formula & symmetry & system & theory & result \\
\hline
MoTaS$_{2}$Se$_{2}$ & P3m1 & - & PBE+D3(BJ) & lattice parameter along the a axis 3.290 Å; lattice parameter c 12.35 Å; density ρ 7.159 g/cc; average nearest-neighbor distance 2.476 Å; shortest S–neighbor distance in the first coordination shell 2.420 Å; longest S–X distance (X = first-shell neighbor) 2.448 Å \\
NiCoO$_{4}$ & - & 2D sheet, uniaxial strain of +1% parallel to the shortest primitive vector & GGA-PBEsol & lattice parameter along the a axis 2.816 Å; cell length b 4.814 Å; average nearest-neighbor distance 1.855 Å; separation of the outermost nuclei along the surface normal 1.848 Å; shortest Ni–neighbor distance in the first coordination shell 1.859 Å; longest Ni–X distance (X = first-shell neighbor) 1.865 Å \\
SbNbTe$_{4}$ & P$\bar{6}$m2 & - & PBE+D3(BJ) & lattice parameter along the a axis 3.678 Å; lattice parameter c 14.15 Å; density ρ 7.264 g/cc; average nearest-neighbor distance 2.914 Å; shortest Nb–neighbor distance in the first coordination shell 2.798 Å; longest Nb–X distance (X = first-shell neighbor) 2.798 Å \\
Ga4P3Sb & Amm2 & +1% uniaxial strain along [100] & GGA-PBE & lattice parameter along the a axis 4.054 Å; cell length b 8.049 Å; lattice parameter c 11.35 Å; density ρ 4.427 g/cc; average nearest-neighbor distance 2.423 Å; shortest P–neighbor distance in the first coordination shell 2.370 Å \\